PaS2I [Cmcm] by r2SCAN+rVV10 => crystallographic density D_x 6.67 g/cm³, formation energy ΔE_cp relative to the most competing phases 40 meV/atom, cohesive energy per atom 5.14 eV per atom
Zr6Hg2C5 [R-3m] by DFT-r2SCAN => crystallographic density D_x 8.40 g/cm³, formation energy ΔE_cp relative to the most competing phases -6 meV/atom, cohesive energy per atom 6.48 eV per atom, total DOS at the Fermi energy 0.24 per eV per atom
Bi2MgS4 [Fd-3m] by r2SCAN+rVV10 => crystallographic density D_x 5.24 g/cm³, formation energy ΔE_cp relative to the most competing phases 63 meV/atom, cohesive energy per atom 3.49 eV per atom
Hf3GeSi2O12 [C2/c] by DFT-r2SCAN => crystallographic density D_x 7.96 g/cm³, formation energy ΔE_cp relative to the most competing phases 53 meV/atom, cohesive energy per atom 6.88 eV per atom
Ca(BF4)2 [P2_1/c] by DFT-r2SCAN => crystallographic density D_x 2.62 g/cm³, formation energy ΔE_cp relative to the most competing phases 6 meV/atom, cohesive energy per atom 5.41 eV per atom
Nb2CSe2 [R-3m] by DFT-r2SCAN => crystallographic density D_x 6.63 g/cm³, formation energy ΔE_cp relative to the most competing phases 37 meV/atom, cohesive energy per atom 5.98 eV per atom, total DOS at the Fermi energy 0.15 per eV per atom
Ta2FeCoGeSb [I2_12_12_1] by r2SCAN+rVV10 => crystallographic density D_x 11.53 g/cm³, formation energy ΔE_cp relative to the most competing phases 35 meV/atom, cohesive energy per atom 5.88 eV per atom
BaPbS2 [C2/c] by r2SCAN+rVV10 => crystallographic density D_x 5.63 g/cm³, formation energy ΔE_cp relative to the most competing phases 4 meV/atom, cohesive energy per atom 4.43 eV per atom
ZrTi2C3 [P-3m1] by DFT-r2SCAN => crystallographic density D_x 5.55 g/cm³, formation energy ΔE_cp relative to the most competing phases 61 meV/atom, cohesive energy per atom 7.24 eV per atom, total DOS at the Fermi energy 0.13 per eV per atom
NaLu2CuSe4 [P2/m] by r2SCAN+rVV10 => crystallographic density D_x 6.79 g/cm³, formation energy ΔE_cp relative to the most competing phases 5 meV/atom, cohesive energy per atom 4.79 eV per atom
BiTcO5 [P-1] by rev-vdW-DF2 => crystallographic density D_x 5.58 g/cm³
CaRhH3 [Pm-3m] by DFT-r2SCAN => crystallographic density D_x 5.04 g/cm³, cohesive energy per atom 3.56 eV per atom, total DOS at the Fermi energy 0.167 per eV per atom
Zr9Ga2C6 [P2/m] by DFT-r2SCAN => crystallographic density D_x 6.42 g/cm³, formation energy ΔE_cp relative to the most competing phases 32 meV/atom, cohesive energy per atom 6.92 eV per atom, total DOS at the Fermi energy 0.33 per eV per atom
Ru3Al [P63/mmc] by DFT-r2SCAN => crystallographic density D_x 9.97 g/cm³, formation energy ΔE_cp relative to the most competing phases 242 meV/atom, cohesive energy per atom 5.73 eV per atom, total DOS at the Fermi energy 1.02 per eV per atom
PuO2(SO4) [P-1] by r2SCAN+rVV10 => crystallographic density D_x 5.52 g/cm³, formation energy ΔE_cp relative to the most competing phases -58 meV/atom, cohesive energy per atom 5.11 eV per atom
Sn3I4Br2 [Fddd] by r2SCAN+rVV10 => crystallographic density D_x 4.84 g/cm³, cohesive energy per atom 2.73 eV per atom
FeSbO3 [P2_1/c] by r2SCAN+U => crystallographic density D_x 4.85 g/cm³, formation energy ΔE_cp relative to the most competing phases 65 meV/atom
KInGe4Se6S4 [C2] by r2SCAN+rVV10 => crystallographic density D_x 3.19 g/cm³, formation energy ΔE_cp relative to the most competing phases 37 meV/atom, cohesive energy per atom 3.51 eV per atom
Li2ZrSnS4 [P2/c] by r2SCAN+D3 => crystallographic density D_x 3.74 g/cm³, formation energy ΔE_cp relative to the most competing phases 55 meV/atom
InBO2 [R-3c] by DFT-r2SCAN => crystallographic density D_x 4.04 g/cm³, formation energy ΔE_cp relative to the most competing phases 187 meV/atom, cohesive energy per atom 5.39 eV per atom
Sc2TaSn2N2 [P-6m2] by DFT-r2SCAN => crystallographic density D_x 7.99 g/cm³, formation energy ΔE_cp relative to the most competing phases 186 meV/atom, cohesive energy per atom 5.68 eV per atom, total DOS at the Fermi energy 0.52 per eV per atom
MgNb2O6 [P-31m] by DFT-r2SCAN => crystallographic density D_x 4.87 g/cm³, formation energy ΔE_cp relative to the most competing phases 106 meV/atom, cohesive energy per atom 6.38 eV per atom; vs measured: MgNb2O6 (columbite, Pbcn): density = 5.04 g/cm³
Mg2Sc7InTiTe14Se2 [R3m] by DFT-r2SCAN => crystallographic density D_x 4.90 g/cm³, formation energy ΔE_cp relative to the most competing phases 21 meV/atom, cohesive energy per atom 4.06 eV per atom
BaSr2La3Te6 [P4/mmm] by r2SCAN+rVV10 => crystallographic density D_x 5.78 g/cm³, formation energy ΔE_cp relative to the most competing phases 49 meV/atom, cohesive energy per atom 4.72 eV per atom, total DOS at the Fermi energy 0.41 per eV per atom